Computed values

gaseous H3PO4, name: phosphoric acid by binary-encounter-Bethe (BEB) theory on Hartree-Fock orbitals with an ωB97M-V threshold (remark: not checked against measurements) → total electron-impact ionization cross section at the peak 8.72 Å², energy of the electron-impact ionisation cross-section maximum 98 eV